Simulation summary

Within PBEsol on HSE06 geometries, an O vacancy with added H and F (charge +2; 0.3 Å into the amorphous InGaZnO4 from the interface; nearest its centre are F at 1.0 Å, Si at 1.4 Å and O at 1.6 Å) in a stack of a-SiO$_2$/a-InGaZnO$_4$ stack (remark: atoms' shifts narrowly missed their lab check; one small model of the interface; includes a wider rearrangement of the stack) is found to have a defect-induced initial-state ΔE$_B$(O 1s) for one atom at a distance of 2.9 Å from the defect center of 0.27 eV, a defect-induced initial-state ΔE$_B$(O 1s) for one atom at a distance of 3.0 Å from the defect center of 0.78 eV, a defect-induced initial-state ΔE$_B$(Ga 2p) for one atom at a distance of 3.1 Å from the defect center of 0.34 eV, a defect-induced initial-state ΔE$_B$(In 3d) for one atom at a distance of 3.1 Å from the defect center of 0.74 eV, an initial-state ΔBE(O 1s) due to the defect (avg. of 2 atoms, 3.4 Å from defect center) of 0.42 eV and an initial-state ΔBE(O 1s) due to the defect (avg. of 2 atoms, 3.7 Å from defect center) of 0.41 eV.

Within PBEsol on HSE06 geometries, interstitial H (charge -1; 0.1 Å into the amorphous GeO2 from the interface; nearest its centre are H at 0.0 Å, Ge at 1.5 Å and O at 2.2 Å) in a stack of GeO2 on Ge(001) (remark: atoms' shifts narrowly missed their lab check; one small model of the interface; includes a wider rearrangement of the stack; atoms move off their sites) is found to have an initial-state ΔBE(O 1s) due to the defect (single atom, lower ΔBE of 2 site types 4.0 Å from defect center) of -0.68 eV, a change in O 1s binding energy on introducing the defect (initial-state model, single atom, higher in value of 2 kinds of site 4.0 Å from the defect centre) of -0.18 eV and a defect-induced initial-state ΔE$_B$(Ge 2p) for one atom at a distance of 4.1 Å from the defect center of -0.18 eV.

An N dangling bond (backed by three Ga) with S in place of the N (charge +1; spin moment 1 μB; 0.6 Å into the GaN from the interface at the N face (000-1) of GaN; nearest its centre are S at 0.0 Å, Ga at 2.2 Å and Ga at 2.3 Å) in a stack of Al$_2$SiO$_5$ on (0001) GaN was studied in PBEsol on HSE06 geometries (remark: atoms' shifts narrowly missed their lab check; one small model of the interface; its carriers may lie in a trap of the stack's own), where its defect-induced initial-state ΔE$_B$(O 1s) for one atom at a distance of 3.2 Å from the defect center equals -0.18 eV, its defect-induced initial-state ΔE$_B$(N 1s) for one atom at a distance of 3.2 Å from the defect center equals 0.37 eV, its initial-state ΔBE(N 1s) due to the defect (single atom, 3rd highest ΔBE of 3 site types 3.3 Å from defect center) equals 0.23 eV, its initial-state defect-induced N 1s BE shift (mean of 3 atoms, 3.3 Å from the defect's centre, 2nd highest of 3 sorts there) equals 0.31 eV, its defect-induced initial-state N 1s binding-energy shift for one atom 3.3 Å from the defect center (highest value among 3 site types at that distance) equals 1.35 eV and its initial-state ΔBE(Al 2p) due to the defect (single atom, lower ΔBE of 2 site types 3.4 Å from defect center) equals 0.31 eV.

Within PBEsol on r2SCAN geometries, N on O's site (2.4 Å into the amorphous HfO2 from the electrode's outer plane; nearest its centre are N at 0.0 Å, Hf at 2.0 Å and Hf at 2.0 Å) in a stack of a-HfO$_2$ between two TiN(001) contacts (remark: atoms' shifts narrowly missed their lab check; one small model of the interface; the stack has a lower, rebuilt form; includes a wider rearrangement of the stack) is found to have a defect-induced initial-state O 1s binding-energy shift averaged over 2 atoms 3.0 Å from the defect center (lower-valued of 2 site types at that distance) of -0.01 eV, a change in O 1s binding energy on introducing the defect (initial-state model, single atom, higher in value of 2 kinds of site 3.0 Å from the defect centre) of 0.16 eV, an initial-state ΔBE(N 1s) due to the defect (single atom, lower ΔBE of 2 site types 3.1 Å from defect center) of 0.01 eV, a change in N 1s binding energy on introducing the defect (initial-state model, single atom, higher in value of 2 kinds of site 3.1 Å from the defect centre) of 0.21 eV, a defect-induced initial-state ΔE$_B$(O 1s) for one atom at a distance of 3.1 Å from the defect center of -0.16 eV and a defect-induced initial-state ΔE$_B$(N 1s) for one atom at a distance of 3.2 Å from the defect center of 0.06 eV.

An O vacancy with added NH (charge +6; 0.6 Å into the amorphous In3GaZn2O8 from the interface; nearest its centre are H at 0.5 Å, N at 0.5 Å and O at 1.6 Å) in a stack of a-Al$_2$O$_3$/a-In$_3$GaZn$_2$O$_8$ stack was studied in PBEsol on HSE06 geometries (remark: atoms' shifts narrowly missed their lab check; one small model of the interface; includes a wider rearrangement of the stack; an unsure alignment; atoms move off their sites; the passivant doesn't stay bonded at the defect), where its defect-induced initial-state ΔE$_B$(O 1s) for one atom at a distance of 3.0 Å from the defect center equals 1.12 eV, its defect-induced initial-state ΔE$_B$(Zn 2p) for one atom at a distance of 3.1 Å from the defect center equals 1.44 eV, its initial-state ΔBE(O 1s) due to the defect (single atom, lower ΔBE of 2 site types 3.1 Å from defect center) equals 0.64 eV, its change in O 1s binding energy on introducing the defect (initial-state model, single atom, higher in value of 2 kinds of site 3.1 Å from the defect centre) equals 0.97 eV, its defect-induced initial-state ΔE$_B$(Al 2p) for one atom at a distance of 3.2 Å from the defect center equals 1.67 eV and its defect-induced initial-state ΔE$_B$(O 1s) for one atom at a distance of 3.3 Å from the defect center equals 0.35 eV.

Within PBEsol on r2SCAN geometries, C on O's site (1.3 Å outside the electrode's outer plane; nearest its centre are C at 0.0 Å, Pt at 2.0 Å and Pt at 2.0 Å) in a stack of Pt(111)/monoclinic HfO$_2$(010)/Pt(111) stack (remark: atoms' shifts narrowly missed their lab check; one small model of the interface; atoms move off their sites) is found to have a defect-induced initial-state ΔE$_B$(O 1s) for one atom at a distance of 3.1 Å from the defect center of 0.04 eV, a defect-induced initial-state ΔE$_B$(Pt 4f) for one atom at a distance of 3.3 Å from the defect center of -0.11 eV, a defect-induced initial-state ΔE$_B$(Pt 4f) for one atom at a distance of 3.4 Å from the defect center of -0.02 eV, a defect-induced initial-state ΔE$_B$(O 1s) for one atom at a distance of 3.4 Å from the defect center of 0.22 eV, a defect-induced initial-state ΔE$_B$(O 1s) for one atom at a distance of 3.5 Å from the defect center of 0.10 eV and a defect-induced initial-state ΔE$_B$(Hf 4f) for one atom at a distance of 3.6 Å from the defect center of 0.25 eV.

Within PBEsol on HSE06+D3(BJ) geometries, an O dangling bond (backed by one Hf) with Cl in place of the O (charge 0; 1.2 Å into the amorphous HfO2 from the interface; nearest its centre are Cl at 0.0 Å, Hf at 2.4 Å and O at 3.0 Å) in a stack of a-HfO$_2$ on monolayer WSe$_2$ (remark: atoms' shifts narrowly missed their lab check; one small model of the interface) is found to have an initial-state ΔBE(O 1s) due to the defect (single atom, lower ΔBE of 2 site types 3.8 Å from defect center) of -0.05 eV, a change in O 1s binding energy on introducing the defect (initial-state model, single atom, higher in value of 2 kinds of site 3.8 Å from the defect centre) of 0.02 eV and a defect-induced initial-state ΔE$_B$(Hf 4f) for one atom at a distance of 4.2 Å from the defect center of -0.04 eV.

An O vacancy with added 2 H (charge +4; 0.1 Å into the amorphous SiO2 from the interface; nearest its centre are O at 1.6 Å, H at 1.9 Å and O at 2.1 Å) in a stack of monoclinic HfO2(001) on amorphous SiO2 was studied in PBEsol on HSE06 geometries (remark: atoms' shifts narrowly missed their lab check; one small model of the interface; the passivant doesn't stay bonded at the defect), where its defect-induced initial-state ΔE$_B$(O 1s) for one atom at a distance of 1.6 Å from the defect center equals 3.19 eV, its defect-induced initial-state ΔE$_B$(O 1s) for one atom at a distance of 2.1 Å from the defect center equals 2.74 eV, its defect-induced initial-state ΔE$_B$(Hf 4f) for one atom at a distance of 2.4 Å from the defect center equals 1.25 eV, its defect-induced initial-state ΔE$_B$(O 1s) for one atom at a distance of 3.1 Å from the defect center equals 0.72 eV, its defect-induced initial-state ΔE$_B$(Si 2p) for one atom at a distance of 3.1 Å from the defect center equals 2.10 eV and its defect-induced initial-state ΔE$_B$(Hf 4f) for one atom at a distance of 3.4 Å from the defect center equals 1.09 eV.